Computed values

HSE gives TiMo5NiPt (Pmm2) a ΔHf of -0.1 eV/atom.
MACE-MPA-0 (machine-learned potential) predicts that PtAuS2 (P2/m) has a ΔHf of -0.2 eV/atom.
optPBE-vdW predicts that Ta5Rh (C2/m) (remark: doubtful: it includes the strain energy of another functional's geometry) has a ΔHf of -0.2 eV/atom.
MACE-MPA-0 (machine-learned potential) gives TlYbBr3 (Pm-3m) a ΔHf of -1.7 eV/atom.
GGA-PBEsol gives BeHgZn2Te2Se2 (P1) a ΔHf of -0.4 eV/atom.
r²SCAN+rVV10 predicts that In4N3P (R3m) has a ΔHf of -0.1 eV/atom.
DFT-LDA gives Co4Au5 (I4/mmm) (ferromagnetic) (remark: doubtful: it includes the strain energy of another functional's geometry) a ΔHf of 0.2 eV/atom.
GGA-PBEsol gives MnGe3S2Te2 (R-3m) a ΔHf of -0.2 eV/atom.
optPBE-vdW predicts that LaAu3As2 (C2/m) (remark: doubtful: it includes the strain energy of another functional's geometry) has a ΔHf of -0.5 eV/atom.
r²SCAN gives AgCuPdSn (Pmmm) a ΔHf of -0.1 eV/atom.
r²SCAN+rVV10 predicts that FePt5 (Cmmm) (remark: doubtful: it includes the strain energy of another functional's geometry) has a ΔHf of -0.2 eV/atom.
GGA-PBEsol predicts that AuPF6 (C2/c) has a ΔHf of -2.0 eV/atom.
DFT-LDA predicts that FeCoB2 (Amm2) (remark: doubtful: it includes the strain energy of another functional's geometry) has a ΔHf of -0.4 eV/atom.
SevenNet-l3i5 (machine-learned potential) gives Ag3Co3Al (R3m) a ΔHf of 0.2 eV/atom.
r²SCAN+rVV10 gives AsSb2Se4 (R-3m) a ΔHf of -0.1 eV/atom.
PET-OMat-S (machine-learned potential) predicts that Mo2NiCuAl4 (Amm2) has a ΔHf of -0.2 eV/atom.
r²SCAN predicts that MgBi2O6 (P-31m) has a ΔHf of -1.3 eV/atom.
HSE predicts that Ni3N (P6322) has a ΔHf of 0.1 eV/atom.
SCAN+rVV10 predicts that CsKMgPb (Ama2) (remark: doubtful: it includes the strain energy of another functional's geometry) has a ΔHf of -0.2 eV/atom.
GGA-PBEsol gives ScAlPAs (Cm) a ΔHf of -0.7 eV/atom.
GGA-PBEsol gives BaMgAg2P2O8 (P-3) a ΔHf of -2.2 eV/atom.
optB88-vdW predicts that CsAgBr2 (P4/nmm) has a ΔHf of -1.3 eV/atom.
OFR2 predicts that Cr2GaN (R3m) (remark: doubtful: it includes the strain energy of another functional's geometry) has a ΔHf of -0.4 eV/atom.
GGA-PBEsol gives TiPd3SiGe (P-6m2) a ΔHf of -0.5 eV/atom.
SevenNet-0 (machine-learned potential) gives Sc3BiO7 (Cmcm) a ΔHf of -2.6 eV/atom.
r²SCAN+D3(BJ) predicts that C26H12Cl4GaTe14 (P2_1/m) has a ΔHf of 0.2 eV/atom.
r²SCAN gives Y4SiGeTe2 (Imma) (Imma-type order, 62% pairs of dissimilar atoms) a ΔHf of -1.3 eV/atom.
PET-OMat-S (machine-learned potential) gives Pd3Cu3Ga2 (Pmmm) a ΔHf of -0.4 eV/atom.
r²SCAN gives CdBe4SSe4 (R3m) a ΔHf of -0.9 eV/atom.
PET-OMAD-S (machine-learned potential) gives Rb2PbTe2 (Ibam) a ΔHf of -0.7 eV/atom.
HSE gives Pb5Se5S (C2/m) (remark: doubtful: it includes the strain energy of another functional's geometry) a ΔHf of -0.4 eV/atom.
PET-OMat-S (machine-learned potential) predicts that TaNiSi3 (Cmmm) has a ΔHf of -0.2 eV/atom.